Simulation summary

At the a collision-limit estimate on ωB97M-V//PBE0-D3(BJ) level, the gas-phase reaction InHF2 → InF2 + H (remark: not checked against measurements) shows an upper limit of log10 k∞ (k∞ in s⁻¹) at 200 °C of -15.7, an upper limit of log10 k∞ (k∞ in s⁻¹) at 300 °C of -10.1 and an upper limit of log10 k∞ (k∞ in s⁻¹) at 400 °C of -6.1.
According to a collision-limit estimate on PBE0-D3(BJ), the gas-phase reaction GeH3(OSiMe3) → GeH3 + OSiMe3 (remark: not checked against measurements) has an upper limit of log10 k∞ (k∞ in s⁻¹) at 200 °C of -27.5, an upper limit of log10 k∞ (k∞ in s⁻¹) at 300 °C of -19.5 and an upper limit of log10 k∞ (k∞ in s⁻¹) at 400 °C of -13.9.
At the a collision-limit estimate on CCSD(T)//PBE0-D3(BJ) level, the gas-phase reaction Nb(vinyl)F4 → NbF4 + vinyl (remark: not checked against measurements) shows an upper limit of log10 k∞ (k∞ in s⁻¹) at 200 °C of -10.5, an upper limit of log10 k∞ (k∞ in s⁻¹) at 300 °C of -5.3 and an upper limit of log10 k∞ (k∞ in s⁻¹) at 400 °C of -1.7.
According to a collision-limit estimate on PBE0-D3(BJ), the gas-phase reaction Ru(CO)3(tBu-dad) → Ru(CO)2(tBu-dad) + CO (tBu-dad: 1,4-di-tert-butyl-1,4-diazabutadiene) (remark: not checked against measurements; the functionals disagree widely; a ground state's spin is unsure) has an upper limit of log10 k∞ (k∞ in s⁻¹) at 200 °C of 1.6, an upper limit of log10 k∞ (k∞ in s⁻¹) at 300 °C of 4.6 and an upper limit of log10 k∞ (k∞ in s⁻¹) at 400 °C of 6.6.
At the a collision-limit estimate on ωB97M-V//PBE0-D3(BJ) level, the gas-phase reaction Si(NHiPr)(OMe)3 → Si(OMe)3 + NHiPr (remark: not checked against measurements) shows an upper limit of log10 k∞ (k∞ in s⁻¹) at 200 °C of -31.1, an upper limit of log10 k∞ (k∞ in s⁻¹) at 300 °C of -22.1 and an upper limit of log10 k∞ (k∞ in s⁻¹) at 400 °C of -15.8.
According to a collision-limit estimate on r2SCAN-D4//PBE0-D3(BJ), the gas-phase reaction AsCl2(NEtMe) → AsCl2 + NEtMe (remark: not checked against measurements) has an upper limit of log10 k∞ (k∞ in s⁻¹) at 200 °C of -5.2, an upper limit of log10 k∞ (k∞ in s⁻¹) at 300 °C of -0.9 and an upper limit of log10 k∞ (k∞ in s⁻¹) at 400 °C of 2.1.
At the a collision-limit estimate on PBE0-D3(BJ) level, the gas-phase reaction WOF4(OMe2) → WOF4 + Me2O (remark: not checked against measurements) shows an upper limit of log10 k∞ (k∞ in s⁻¹) at 200 °C of 9.3, an upper limit of log10 k∞ (k∞ in s⁻¹) at 300 °C of 10.7 and an upper limit of log10 k∞ (k∞ in s⁻¹) at 400 °C of 11.7.
According to a collision-limit estimate on ωB97M-V//PBE0-D3(BJ), the gas-phase reaction GaCl3(OH2) → GaCl3 + H2O (remark: not checked against measurements) has an upper limit of log10 k∞ (k∞ in s⁻¹) at 200 °C of 7.8, an upper limit of log10 k∞ (k∞ in s⁻¹) at 300 °C of 9.3 and an upper limit of log10 k∞ (k∞ in s⁻¹) at 400 °C of 10.3.
According to a collision-limit estimate on ωB97M-V//PBE0-D3(BJ), the gas-phase reaction AlEt3(NH2Me) → AlEt3 + MeNH2 (remark: not checked against measurements) has an upper limit of log10 k∞ (k∞ in s⁻¹) at 200 °C of 6.1, an upper limit of log10 k∞ (k∞ in s⁻¹) at 300 °C of 8.2 and an upper limit of log10 k∞ (k∞ in s⁻¹) at 400 °C of 9.7.
At the a collision-limit estimate on r2SCAN-D4//PBE0-D3(BJ) level, the gas-phase reaction Zr(vinyl)(OMe)3 → Zr(OMe)3 + vinyl (remark: not checked against measurements) shows an upper limit of log10 k∞ (k∞ in s⁻¹) at 200 °C of -14.6, an upper limit of log10 k∞ (k∞ in s⁻¹) at 300 °C of -8.6 and an upper limit of log10 k∞ (k∞ in s⁻¹) at 400 °C of -4.5.
According to a collision-limit estimate on ωB97M-V//PBE0-D3(BJ), the gas-phase reaction GaMe2(CH2Ph) → GaMe2 + CH2Ph (remark: not checked against measurements) has an upper limit of log10 k∞ (k∞ in s⁻¹) at 200 °C of -10.2, an upper limit of log10 k∞ (k∞ in s⁻¹) at 300 °C of -5.1 and an upper limit of log10 k∞ (k∞ in s⁻¹) at 400 °C of -1.4.
At the a collision-limit estimate on CCSD(T)//PBE0-D3(BJ) level, the gas-phase reaction SeH(NEtMe) → SeH + NEtMe (remark: not checked against measurements) shows an upper limit of log10 k∞ (k∞ in s⁻¹) at 200 °C of -4.2, an upper limit of log10 k∞ (k∞ in s⁻¹) at 300 °C of -0.4 and an upper limit of log10 k∞ (k∞ in s⁻¹) at 400 °C of 2.3.
At the a collision-limit estimate on CCSD(T)//PBE0-D3(BJ) level, the gas-phase reaction YCp2Me → YCp2 + Me (remark: not checked against measurements; the program warned about an electronic state) shows an upper limit of log10 k∞ (k∞ in s⁻¹) at 200 °C of -14.2, an upper limit of log10 k∞ (k∞ in s⁻¹) at 300 °C of -8.7 and an upper limit of log10 k∞ (k∞ in s⁻¹) at 400 °C of -4.8.
At the a collision-limit estimate on ωB97M-V//PBE0-D3(BJ) level, the gas-phase reaction TeMeF → TeMe + F (remark: not checked against measurements; spin-orbit coupling is treated only roughly) shows an upper limit of log10 k∞ (k∞ in s⁻¹) at 200 °C of -22.1, an upper limit of log10 k∞ (k∞ in s⁻¹) at 300 °C of -15.4 and an upper limit of log10 k∞ (k∞ in s⁻¹) at 400 °C of -10.7.
According to a collision-limit estimate on CCSD(T)//PBE0-D3(BJ), the gas-phase reaction InH2(OH) → InH(OH) + H (remark: not checked against measurements) has an upper limit of log10 k∞ (k∞ in s⁻¹) at 200 °C of -15.7, an upper limit of log10 k∞ (k∞ in s⁻¹) at 300 °C of -10.1 and an upper limit of log10 k∞ (k∞ in s⁻¹) at 400 °C of -6.1.
According to a collision-limit estimate on CCSD(T)//PBE0-D3(BJ), the gas-phase reaction Mg(SiMe3)2 → Mg(SiMe3) + SiMe3 (remark: not checked against measurements) has an upper limit of log10 k∞ (k∞ in s⁻¹) at 200 °C of -6.5, an upper limit of log10 k∞ (k∞ in s⁻¹) at 300 °C of -2.1 and an upper limit of log10 k∞ (k∞ in s⁻¹) at 400 °C of 1.0.
According to a collision-limit estimate on r2SCAN-D4//PBE0-D3(BJ), the gas-phase reaction [CaF2]2 → 2 CaF2 (remark: not checked against measurements) has an upper limit of log10 k∞ (k∞ in s⁻¹) at 200 °C of -11.3, an upper limit of log10 k∞ (k∞ in s⁻¹) at 300 °C of -6.2 and an upper limit of log10 k∞ (k∞ in s⁻¹) at 400 °C of -2.6.
According to a collision-limit estimate on ωB97M(2)//PBE0-D3(BJ), the gas-phase reaction Si(NMe2)3(SMe) → Si(NMe2)3 + SMe (remark: not checked against measurements) has an upper limit of log10 k∞ (k∞ in s⁻¹) at 200 °C of -22.5, an upper limit of log10 k∞ (k∞ in s⁻¹) at 300 °C of -15.2 and an upper limit of log10 k∞ (k∞ in s⁻¹) at 400 °C of -10.1.
At the a collision-limit estimate on ωB97M(2)//PBE0-D3(BJ) level, the gas-phase reaction Ga(NMe2) → Ga + NMe2 (remark: not checked against measurements) shows an upper limit of log10 k∞ (k∞ in s⁻¹) at 200 °C of -17.5, an upper limit of log10 k∞ (k∞ in s⁻¹) at 300 °C of -11.6 and an upper limit of log10 k∞ (k∞ in s⁻¹) at 400 °C of -7.4.
According to a collision-limit estimate on r2SCAN-D4//PBE0-D3(BJ), the gas-phase reaction ZrCp2F2 → ZrCp2F + F (remark: not checked against measurements) has an upper limit of log10 k∞ (k∞ in s⁻¹) at 200 °C of -46.1, an upper limit of log10 k∞ (k∞ in s⁻¹) at 300 °C of -34.9 and an upper limit of log10 k∞ (k∞ in s⁻¹) at 400 °C of -27.1.
According to a collision-limit estimate on ωB97M(2)//PBE0-D3(BJ), the gas-phase reaction Al(allyl)Me2 → AlMe2 + allyl (remark: not checked against measurements) has an upper limit of log10 k∞ (k∞ in s⁻¹) at 200 °C of -13.5, an upper limit of log10 k∞ (k∞ in s⁻¹) at 300 °C of -7.9 and an upper limit of log10 k∞ (k∞ in s⁻¹) at 400 °C of -4.0.
At the a collision-limit estimate on ωB97M(2)//PBE0-D3(BJ) level, the gas-phase reaction Ir(hfac)(cod) → Ir(cod) + hfac (cod: 1,5-cyclooctadiene, hfac: hexafluoroacetylacetonato) (remark: not checked against measurements) shows an upper limit of log10 k∞ (k∞ in s⁻¹) at 200 °C of -38.1, an upper limit of log10 k∞ (k∞ in s⁻¹) at 300 °C of -27.5 and an upper limit of log10 k∞ (k∞ in s⁻¹) at 400 °C of -20.1.
At the a collision-limit estimate on ωB97M-V//PBE0-D3(BJ) level, the gas-phase reaction TaCl2(NMe2)3 → TaCl(NMe2)3 + Cl (remark: not checked against measurements) shows an upper limit of log10 k∞ (k∞ in s⁻¹) at 200 °C of -26.7, an upper limit of log10 k∞ (k∞ in s⁻¹) at 300 °C of -19.1 and an upper limit of log10 k∞ (k∞ in s⁻¹) at 400 °C of -13.8.
At the a collision-limit estimate on ωB97M-V//PBE0-D3(BJ) level, the gas-phase reaction ScEtCl2 → ScCl2 + Et (remark: not checked against measurements) shows an upper limit of log10 k∞ (k∞ in s⁻¹) at 200 °C of -11.1, an upper limit of log10 k∞ (k∞ in s⁻¹) at 300 °C of -5.8 and an upper limit of log10 k∞ (k∞ in s⁻¹) at 400 °C of -2.1.
According to a collision-limit estimate on ωB97M-V//PBE0-D3(BJ), the gas-phase reaction SiF3(NHMe) → SiF3 + NHMe (remark: not checked against measurements) has an upper limit of log10 k∞ (k∞ in s⁻¹) at 200 °C of -33.4, an upper limit of log10 k∞ (k∞ in s⁻¹) at 300 °C of -24.3 and an upper limit of log10 k∞ (k∞ in s⁻¹) at 400 °C of -17.9.
According to a collision-limit estimate on ωB97M-V//PBE0-D3(BJ), the gas-phase reaction Ir(dmae)3 → Ir(dmae)2 + dmae (dmae: 2-dimethylaminoethoxo) (remark: not checked against measurements; the functionals disagree widely) has an upper limit of log10 k∞ (k∞ in s⁻¹) at 200 °C of -2.0, an upper limit of log10 k∞ (k∞ in s⁻¹) at 300 °C of 2.3 and an upper limit of log10 k∞ (k∞ in s⁻¹) at 400 °C of 5.3.
At the a collision-limit estimate on r2SCAN-D4//PBE0-D3(BJ) level, the gas-phase reaction [GaH]2 → 2 GaH (remark: not checked against measurements) shows an upper limit of log10 k∞ (k∞ in s⁻¹) at 200 °C of 0.7, an upper limit of log10 k∞ (k∞ in s⁻¹) at 300 °C of 3.3 and an upper limit of log10 k∞ (k∞ in s⁻¹) at 400 °C of 5.1.
According to a collision-limit estimate on CCSD(T)//PBE0-D3(BJ), the gas-phase reaction InCp → In + Cp (remark: not checked against measurements; spin-orbit coupling is treated only roughly) has an upper limit of log10 k∞ (k∞ in s⁻¹) at 200 °C of -17.3, an upper limit of log10 k∞ (k∞ in s⁻¹) at 300 °C of -11.3 and an upper limit of log10 k∞ (k∞ in s⁻¹) at 400 °C of -7.1.
According to a collision-limit estimate on PBE0-D3(BJ), the gas-phase reaction MoO(NEt2)4 → MoO(NEt2)3 + NEt2 (remark: not checked against measurements) has an upper limit of log10 k∞ (k∞ in s⁻¹) at 200 °C of 8.0, an upper limit of log10 k∞ (k∞ in s⁻¹) at 300 °C of 10.4 and an upper limit of log10 k∞ (k∞ in s⁻¹) at 400 °C of 12.1.
According to a collision-limit estimate on PBE0-D3(BJ), the gas-phase reaction Cr(PF3)4 → Cr(PF3)3 + PF3 (remark: not checked against measurements; a ground state's spin is unsure) has an upper limit of log10 k∞ (k∞ in s⁻¹) at 200 °C of 8.6, an upper limit of log10 k∞ (k∞ in s⁻¹) at 300 °C of 10.9 and an upper limit of log10 k∞ (k∞ in s⁻¹) at 400 °C of 12.5.
According to a collision-limit estimate on PBE0-D3(BJ), the gas-phase reaction GeMe3(NC4H8) → GeMe3 + NC4H8 (NC4H8: pyrrolidino) (remark: not checked against measurements) has an upper limit of log10 k∞ (k∞ in s⁻¹) at 200 °C of -13.0, an upper limit of log10 k∞ (k∞ in s⁻¹) at 300 °C of -7.3 and an upper limit of log10 k∞ (k∞ in s⁻¹) at 400 °C of -3.3.
At the a collision-limit estimate on r2SCAN-D4//PBE0-D3(BJ) level, the gas-phase reaction CH3Cl → CH3 + Cl (remark: not checked against measurements) shows an upper limit of log10 k∞ (k∞ in s⁻¹) at 200 °C of -20.2, an upper limit of log10 k∞ (k∞ in s⁻¹) at 300 °C of -13.7 and an upper limit of log10 k∞ (k∞ in s⁻¹) at 400 °C of -9.2.